| compound | symmetry | case | method | remark | result |
|---|---|---|---|---|---|
| amorphous oxide with a metal composition of In:Ga:Zn = 3:2:1 | - | O atom (neighbours In at 2.16 Å (which has 6 O), In at 2.16 Å (5 O), In at 2.18 Å (5 O), In at 2.24 Å (6 O)), undefected host, quenched structure no. 7, broadening width 1 eV, energies corrected to reproduce the experimental peak in ZnO | LAK with a full core hole on r2SCAN geometries | such values missed their lab check; a learned potential made the glass | oxygen K-edge XAS onset (0.25 Mb cross-section threshold) 531.88 eV; absorption-weighted mean photon energy ⟨E⟩ at the O K edge from 528 to 548 eV 537.88 eV; location of the 1st of 2 maxima in the O K-edge absorption cross-section 533.5 eV; O K-edge photoabsorption peak location (no. 2 of 2) 537.4 eV |
| 180°-rotated CaBr2 homobilayer of CdI2 type in the AbC AcB stacking | - | site letters run upward through the stack, cations lowercase and anions uppercase | rev-vdW-DF2 | not checked against measurements; sensitive to the choice of valence shells | interlayer separation measured between the facing planes of atoms 3.151 angstrom |
| amorphous oxide with a metal composition of In:Ga:Zn = 3:1:1 | - | O atom (bonded to 2 In and 1 Ga; 2.52 Å from the defect) at an O vacancy with one H 3.9 Å away (charge -1; as H on metal; the missing O was bonded to 2 In and 1 Zn; the metals nearest to the vacant site are Ga at 1.1 Å, Zn at 1.8 Å, Zn at 2.0 Å, In at 3.3 Å and Zn at 3.4 Å) | LAK on r2SCAN geometries | such values missed their lab check; a learned potential made the glass; it may ionize in a larger cell; metals trap two of the electrons, and in HSE06 such forms are almost never as stable as charge +1 | ¹⁷O NMR quadrupolar coupling parameter C_Q 4.94 MHz |
| clean β-Ga2O3 (010) surface | - | ordered monolayer of the phosphonic acid C12H27O3P (R-PO(OH)2 → RPO3H* + H*, R = dodecyl, H* on a surface anion), packing density 4.37 molecules/nm², 3 per supercell | rev-vdW-DF2 | protons moved, so the layer isn't quite the equation's product | tail gauche bond count 0 per cell; mean count of surface attachment bonds 1.33 per molecule; mean O_ads–Ga_surf bond length 1.88 angstrom |
| hexagonal TaN | P-6m2 | Sb diffusion by exchange with a vacancy, on the N sublattice, in a pair with one N vacancy | DFT-r2SCAN | not checked against measurements; a structure wasn't relaxed in its final electronic state | Eb(solute–vacancy), with Eb > 0 for attraction 0.50 eV |
| metathesis reaction SiH3OCH3 + BH3 → SiH4 + BH2OCH3 in the gas phase | - | - | ωB97X-D3(BJ) | - | ΔS_rxn at 298 K and 1 bar -11.7 J/(mol K); zero-point energy correction to the reaction enthalpy 4.2 kJ/mol |
| SiH3 adsorbed on silicon-terminated PtSi(011) (lattice axes b < a < c) with a precoverage of 10.1 F per nm² | - | lateral cell area: 1.58 nm² | rev-vdW-DF2 | this method missed its lab check on clean surfaces; the surface itself rearranges; the layer rearranges into a lower form than its reference; an adsorbed state may be short-lived; may include a further rebuilding of the surface | reaction energy of formation from gaseous SiH4 and gaseous H2 -0.54 eV; change in adsorption energy relative to the clean surface (positive = weaker binding) 0.36 eV |
| Hf(MeCp)N adsorbed on Hf/N-terminated HfN(100) | - | - | optB88-vdW//rev-vdW-DF2 | the same calculation in rev-vdW-DF2 missed its lab check | formation energy w.r.t. Hf(s) + CH4(g) + NH3(g) + H2(g) 4.00 eV |
| I-doped wurtzite CdS (P6₃mc) with I on 1.39% of the S sites (2.8×10²⁰ cm⁻³) | - | ordered doping with neutral centers, lattice parameters constrained to undoped r2SCAN+rVV10 values, excluding spin-orbit coupling | LAK on r2SCAN geometries | the same calculation in HSE06 missed its lab check | shift of the absorption onset to higher energy on filling the rigid bands of the undoped host with as many electrons 0.715 eV; m*e,opt of the undoped host in the RBA at matched carrier density 0.317 m_e; unscreened plasmon energy of the undoped host at matched electron density in the rigid-band approximation (RBA) 1.10 eV |
| initially clean Rh(111) after adsorption of 8.0 S atoms per nm² | - | A = 0.75 nm² per surface cell | rev-vdW-DF2//r2SCAN+rVV10 | r2SCAN+rVV10 missed its lab check on level shifts; r2SCAN+rVV10's magnetism here may be an artefact | work function 5.04 eV; ΔΦ relative to the unmodified surface -0.40 eV |
| one O2 molecule on free-standing monolayer h-BN with a ten-atom, two-ring pore whose 8 edge atoms are each terminated by one H | - | the relaxed defect's faces differ, one named the top side | transition-state theory on HSE06-D3(BJ) on r2SCAN+rVV10 geometries | not checked against measurements; the molecule can also react with the sheet; rough, by a factor of ten or more; no tunnelling | log10 of the permeation rate per pore in s⁻¹ from the gas at 1 bar and 25 °C 2.5; log10 of the permeation rate per pore in s⁻¹ from the gas at 1 bar and 400 °C 4.9 |
| alpha-quartz SiO2 | - | substitutional Sn on the Si site complexed with substitutional Hf on the Si site, charge +1, spin 1/2, about C1 symmetry, nucleus: Hf with 6 O at 1.89 to 2.76 Å, part of the defect, 2.28 Å from the atom with the most spin | r2SCAN on HSE06 geometries | - | local spin population from Voronoi analysis -0.014 electrons |
| second transition state in the aqueous oxidation of the Si-H bond of Si(OSiH3)2(SiH3)-H (a cluster model of silicon's native oxide) by H2O2 with HF | - | 3 further explicit waters, etchant at 1 mol/L, its parts already together, multistep oxidation; at this point: H-O forms, Si-H breaks, O-O breaks and H transfer | ωB97M-V/SMD//B3LYP-D4 | - | Si(central)–H(leaving) Wiberg index 0.55; IAO charge on the central Si atom 1.29 e; leaving H atom charge (IAO) -0.18 e |
| reaction MoH2Cp2(g) + 3 SiH3Cl(g) → MoSi2(s) + cyclo[CH(SiCl3)CHCHCHCH](g) + CpH(g) + 5 H2(g) | - | - | RPBE//rev-vdW-DF2 | this method missed its lab check, putting depositions too far uphill | electronic contribution to the reaction energy -1.46 eV; reaction free energy ΔG(T = 200 °C, pi = 1 bar for each gas) -3.08 eV; reaction free energy ΔG(T = 300 °C, pi = 1 bar for each gas) -3.39 eV; reaction free energy ΔG(T = 400 °C, pi = 1 bar for each gas) -3.71 eV |
| Ru diffusion in the fcc Ir matrix, away from grain boundaries | - | - | RPBE | the same calculation in r2SCAN missed its lab check; not relaxed in its magnetic state | energy of the Ru–vacancy pair on the Ir lattice sites above the Ru ground-state configuration there 1.57 eV |
| gaseous GaH2(SiMe3) | - | name: dihydrido(trimethylsilyl)gallium | G0W0@ωB97X-D3(BJ)//ωB97X-D3(BJ) | - | binding energy of occupied level 1, counted from the highest, with levels of like energy grouped 9.0 eV |
| O vacancy near the interface of SiO2 on Si3N4 (model 2) | - | a-SiO2 side, 0.6 Å from interface 1, site with 2 Si nearest neighbors | TASK | one site in one model; one charge is only metastable; the same calculation in HSE06 missed its lab check | trap energy ET − EV for the -1/-2 transition, with respect to the a-Si3N4 valence band 4.58 eV |
| HfO2 (Pbcn, SG 60) with titanium at 6.25% of cation sites | - | εxx = εyy = +2% referred to the polar phase's (001) plane, this phase's own lowest-energy orientation, one SQS realization, Hf30Ti2O64 | DFT-r2SCAN | not checked against measurements | shortest edge length of the pseudo-cubic unit cell 5.111 angstrom; pseudocubic lattice parameter bpc, with apc ≤ bpc ≤ cpc 5.347 angstrom; longest pseudocubic lattice constant 5.523 angstrom |
| H-passivated Si(100)-2×1 surface made up of H–Si–Si–H dimers | - | band of the Hf-O stretch of O bonded to C and Hf (mixed with the O-C stretch of CH3 bonded to O; 2 modes per cell) at the reacting site after the step Si-H* + Hf(OMe)4 → Si-Hf(OMe)3* + MeOH, A_cell = 1.2 nm² | rev-vdW-DF2 | the product may have lower forms | intensity-weighted mean harmonic frequency 486 cm^-1 |
| zinc-blende GaP | F-43m | N on P's site next to a vacancy of Ga, charge -2, spin 1/2, about C1 symmetry, nucleus: N with 3 Ga at 1.91 Å, part of the defect, 4.11 Å from the atom with the most spin | PBEsol on HSE06 geometries | - | isotropic ¹⁴N hfcc -0.02 MHz; ¹⁴N anisotropic hyperfine constant b (A∥ = a + 2b) 0.19 MHz; ¹⁴N NQCC -3.26 MHz; local spin population from Voronoi analysis 0.004 electrons |
| the reactant complex of the gas-phase protolysis SiH2IOH + H2O → SiH2(OH)2 + HI | - | singlet | PBE0-D3(BJ)//ωB97X-D3(BJ) | not checked against measurements | relative enthalpy at 298 K (vs. separated reactants) -31.2 kJ/mol |
| monoclinic ZrO2 | P2_1/c | substitutional Si on the Zr site complexed with substitutional Si on the Zr site, most stable configuration of each charge state | DFT-HSE06 | not checked against measurements | Ω_rel at q = 0 -7.6 Å^3; slope of the defect formation energy versus biaxial strain in the (001) plane (tensile positive) for charge state 0 368 meV/%; strain derivative of the defect formation energy under uniaxial tension along [100], charge state 0 136 meV/% |
| C at the Ir(111)/TiN(111) coincidence interface with N-terminated TiN | - | one solute atom per 1.02 nm², with TiN strained 0.8% and 0.8% to fit a 16:13 surface-cell match at 13.9° rotation | DFT-r2SCAN | this method missed its lab check; an idealized interface, with no sites tried inside the TiN | change in ideal work of separation per segregant atom, Rice-Wang thermodynamic model, segregant on the TiN fracture surface (negative if embrittling) 0.37 eV; change in work of separation per unit area, solute on the TiN fracture surface 0.06 J m-2 |
| MgO(100), initially unterminated, after 5.7 O/nm² were exchanged for 2 Cl each | - | A = 1.41 nm² per surface cell | HSE06//r2SCAN+rVV10 | a rebuilt layer, which a real surface needn't reach | change in vacuum level on surface modification, aligned to the potential in the slab interior 2.31 eV |
| CH3CH2CH2* → CH3CHCH2* + H* on Al/Ru-terminated RuAl(110) | - | - | RPBE//rev-vdW-DF2 | not checked against measurements | reaction energy with each species adsorbed separately -0.41 eV |
| extra silver atom in a bond-switched, ordinary-density glassy SiO2 model | - | q = +2, midgap Fermi level, mean over the most stable site in each supercell | r2SCAN+rVV10 on r2SCAN geometries | not checked against measurements; the glass is a bond-switching model | solution energy referenced to bulk Ag 5.59 eV; solution energy relative to a free silver atom 2.42 eV |
| amorphous ternary oxide containing gallium and zinc in a mole ratio of 1 to 2 | - | O atom (bonded to 4 Zn; 3.96 Å from the defect) at an O vacancy (charge +2; the missing O was bonded to 1 Ga and 2 Zn; nearest metals Zn at 2.1 Å, Zn at 2.1 Å, Ga at 2.5 Å, Zn at 2.9 Å and Zn at 3.3 Å) | DFT-r2SCAN | not checked against measurements; a learned potential made the glass; includes a lasting rearrangement of the glass; without the cell's charged background, about 0.2 eV higher per unit of positive charge; with the core hole its sign may differ | initial-state oxygen 1s core-electron binding energy minus its mean value in the film without defects 0.23 eV; change in the atom's initial-state O 1s binding energy on introducing the defect -0.12 eV |
| reaction Ti(N(CH3)2)3(Cp)* + H* → Ti(N(CH3)2)2(Cp)* + HN(CH3)2* on Si/Ti-terminated C54-TiSi2(131) (axes a < b < c) | - | - | harmonic transition-state theory on r2SCAN+rVV10//rev-vdW-DF2 | the same calculation in rev-vdW-DF2 missed its lab check on barriers; only an estimate, as no saddle converged | log10 kb (s⁻¹ per site, unit coverages) at 300 °C -16.2 |
| hexagonal Ru | P6_3/mmc | cleavage fracture on a (0001) plane decorated with Co_Ru substitutional defects, Co coverage of the plane 15.79 atoms nm⁻² or 1 per primitive 1×1 cell, no net cell charge, cleavage through a 2.13 Å interlayer gap | DFT-r2SCAN | not checked against measurements | change in rigid work of separation per Co atom relative to the pure crystal -0.39 eV; maximum traction under rigid separation 32.6 GPa; relative change in peak traction with respect to the pure crystal -15.6 % |
| c-In2O3 | - | substitutional Mg on the In site complexed with substitutional Hf on the In site, charge +1, spin 1/2, on the In site with 6 O at a mean 2.18 Å and the In site with 6 O at a mean 2.19 Å, about C1 symmetry, nucleus: In with 6 O at 2.12 to 2.29 Å, 2.29 Å from the atom with the most spin | r2SCAN on HSE06 geometries | the isotropic part lacks core polarization | isotropic hyperfine coupling constant a_iso for ¹¹⁵In -49.8 MHz; axial component of the ¹¹⁵In hyperfine tensor, (A∥ − a_iso)/2 -2.21 MHz |
| HfO2 (amorphous, 6.7 surface F per nm²) | - | N atom (bonded to 2 C and Hf, and to Hf of the surface; one of 2 alike) of intact adsorbed Hf(NMe2)4, adsorption density 0.84 nm⁻² | PBEsol ΔSCF on r2SCAN+rVV10 geometries | its lab check passed, but had no case like this; one small patch, and a learned potential made the glass; the surface is metastable, as it has a lower form | N 1s binding energy (referenced to the vacuum level of the adsorbate-free surface, calibrated to one measured line) 404.22 eV |
| nitrogen vacancy near the interface of (0001)-oriented GaN with Al2SiO5 | - | in GaN, 4.1 Å from interface 1 (GaN (0001), Ga face, against Al2SiO5), 4 Ga neighbours | DFT-HSE06 | one site in one model; this method missed its lab check | position of the vertical +1 → 0 level above the top of the valence band of GaN 3.63 eV; relaxation energy after the vertical transition from charge +1 to 0 0.68 eV; position of the vertical 0 → +1 level above the top of the valence band of GaN 2.14 eV; relaxation energy after the vertical transition from charge 0 to +1 0.81 eV; mass-weighted atomic displacement on charge capture or emission, ΔQ (+1/0) 3.4 amu^½ Å |